Calculated properties

formula; space group; case; method; remark; result
trigonal Cs₂LiIrBr₆ (cesium lithium iridium bromide); P3̄m1; (112̄0) slab, 14.9 Å thick film; HISS; -; VBM depth below vacuum 6.69 eV
Ta-W compound Ta₄W; -; (100) thin film, t_film ≈ 7 Å, surface ∥ parent {210}_cubic, outermost Ta → Mo; PBEsol; -; average DOS within approximately ±0.2 eV of the Fermi level 0.965 states/eV per atom
tetragonal Sc-Rh-Al compound Sc₃Rh₂Al; P4/mmm; -; PBEsol; without LO-TO splitting; maximum zone-center phonon frequency (no LO-TO splitting) 311 cm⁻¹
orthorhombic CuPdBiSe₃ (copper palladium bismuth selenide); P2₁2₁2₁; (001) slab, 6.7 Å thick film; r2SCAN+D3(BJ)-ATM; -; conduction band minimum below the vacuum level 4.50 eV
triclinic Ti-Ir-Ru compound Ti₄Ir₂Ru; P1̄; -; PBEsol; -; formation energy referenced to the R3̄ phases of Ti₄Ir₃ and Ti₄Ru₃ -38.88 meV per atom
hexagonal ZrTa₂NbN₄ (zirconium tantalum niobium nitride); P6̄m2; -; SevenNet-l3i5 (machine-learned potential); -; bulk modulus 333 GPa
trigonal K₂IrF₆ (potassium hexafluoroiridate(IV)); P3̄m1; -; HSE06; -; "theoretical maximum bandgap in the neighbourhood of the Fermi energy 2.503 eV; theoretical energy gap between occupied and unoccupied states 1.948 eV; maximum atom-resolved spin moment 0.797 μB"
monoclinic Y₆AsN₂S₂; C2/m; substitutional Sc on the Y site (ScY) (site 1 of 2), 1 in every 24 substituted; r2SCAN; -; energy of substitution 0.29 eV
orthorhombic Cd₂MnHgTe₄ (cadmium manganese mercury telluride); Pmm2; substitutional Fe on the Mn site (FeMn), 1 in every 4 substituted; r2SCAN+rVV10; -; "net spin magnetisation per cell 1 μB; maximum atom-resolved spin moment 4.472 μB"
trigonal Mg₆La₃Zn₃AsP₈; P31m; two solute atoms near each other; optB88-vdW; doubtful: it includes the strain energy of another functional's geometry; E(pair) − E(isolated defects) 0.016 eV
Hf-Zn-In compound Hf₃Zn₂In; -; (101) thin film, ~12 Å slab cut parallel to {301} of the tetragonal parent structure, with Cu occupying the outermost Zn sites; HSEsol; -; theoretical bandgap energy 0.00 eV
monoclinic Zr₄Ta₂Si₃C₂; C2; -; HSE06; -; theoretical bandgap energy 0.00 eV